Cu2O2Tl (Imma)
functional: r2SCAN+U
Cu–O nearest-neighbor distance: 1.84 Å
Tl–O nearest-neighbor distance: 2.42 Å

BaF8K2Y (I-4m2)
functional: r²SCAN
(ρλ)_max (worst transport axis): 207 ×10⁻¹⁶ Ω m²
current spin polarisation P: -100 %

BrOYb (P4/nmm)
functional: r2SCAN+rVV10
B0: 43 GPa

CrPt2Ru (P4/mmm), Mössbauer signal from 99Ru nuclei
functional: r²SCAN
Ru Mössbauer isomer shift with respect to ruthenium metal: -0.25 mm/s
ruthenium nuclear quadrupole coupling e²Qq: -0.10 mm/s
principal component of the electric field gradient at the ruthenium site: -1.30 ×10²¹ V/m²
asymmetry parameter η of the Ru EFG tensor: 0.00

Br6CsGeY (P312)
functional: r2SCAN + SOC
SOC-induced valence-band spin splitting: 76 meV
SOC-induced conduction-band spin splitting: 71 meV

MnO5Te2 (Pbcn)
functional: r2SCAN+U
G: 28.7 GPa
E: 74.2 GPa
Poisson ratio (ν): 0.29
ρ: 5.21 g/cm3
bulk modulus B: 59.3 GPa
Ranganathan–Ostoja-Starzewski anisotropy index: 0.61

N3PTi (P-1)
functional: r²SCAN
effective mass of holes at 9° to the b-axis: 0.67 m0
hole effective mass at 10 degrees from the crystallographic a direction: 1.6 m0
mh at 8° to the (001) plane normal: 3.7 m0

As4P2Pd6Sr3 (Immm)
functional: r²SCAN
optical dielectric constant (real part, 633 nm): -0.13
imaginary part of the relative permittivity at 633 nm: 12

FeLuO6Po (P-31c)
functional: r2SCAN+U
energy above the convex hull: 70 meV per atom
ρ: 7.76 g/cm3
formation energy per atom including spin-orbit coupling: -1.831 eV/atom

C11H11BrN2O2 (P21)
functional: r2SCAN+rVV10
per-atom electron population of the occupied C(2p) states: 2.8
VBM-referenced center of mass of the occupied C 2p partial DOS: -5.26 eV
per-atom electron population of the occupied H(1s) states: 0.6
VBM-referenced center of mass of the occupied H 1s partial DOS: -6.12 eV
per-atom electron population of the occupied O(2p) states: 4.4
VBM-referenced center of mass of the occupied O 2p partial DOS: -4.16 eV

Y3Au2Zn9 (Immm)
functional: r²SCAN
bare Drude plasma energy: 3.86 eV
minimum Drude plasma frequency over polarization directions: 3.25 eV
lowest bulk plasmon energy: 13.20 eV
−Re(ε)/Im(ε) at a wavelength of 633 nm: 0.51
total solar absorptance of an opaque surface: 35 %
daylight transmittance of a 10 nm film: 26 %

KBa2P5 (Cmc21)
functional: r2SCAN+rVV10
principal component of the electric field gradient at the potassium site: 0.91 ×10²¹ V/m²
asymmetry parameter η of the K EFG tensor: 0.34
magnitude of CQ(K): 1.32 MHz
highest ν_NQR(K): 0.673 MHz